First-principles data

At the HSE12s level, the (100) surface plane of iron oxide Fe5O8 (C2/m) (film 14.3 angstroms in thickness) shows a largest spin moment on one atom of 4.291 μB. At the HSE06 hybrid DFT level, the (110) surface plane of Y-Cu-In compound Y4CuIn (P2_1/m) (film 8.3 angstroms in thickness) shows a density of states within about 0.2 eV of the Fermi level of 0.696 states/eV per atom. At the PET-OMat-S (machine-learned potential) level, the chromium nickel molybdenum boride Cr7NiMo8B8 (Cm) shows an energy of formation of -0.30 eV/atom. According to r2SCAN meta-GGA, the point defect P(C) in Nb3Mo3CN5 (P3m1) (1-in-4 replacement) has a density of states within about 0.4 eV of the Fermi level of 0.435 states/eV per atom. According to r²SCAN+rVV10, the (11-20) surface plane of Co-Ni-Al compound CoNiAl6 (R3m) (film 6.9 angstroms in thickness) has a work function of 4.20 eV. At the optB86b-vdW level, the (110) surface plane of Hf-Ir-Co-Al compound HfIrCoAl (F-43m) (film 8.7 angstroms in thickness) (remark: doubtful: it includes the strain energy of another functional's geometry) shows a surface energy of 2.21 J/m2. At the r2SCAN meta-GGA level, the point defect I(Te) in Pb3S2Te (P-1) (1-in-4 replacement) shows a lattice constant a of 4.391 Å, a lattice constant b of 7.558 Å, a lattice constant c of 11.54 Å, a mean distance from the doped site to its 6 nearest neighbours of 3.358 Å and a change in volume per atom of 1.508 %. At the HSE06+D3 level, a 2D form of Hf2S3Se (P2_1/m) (N = 3 layers) shows a computed smallest direct gap of 1.677 eV.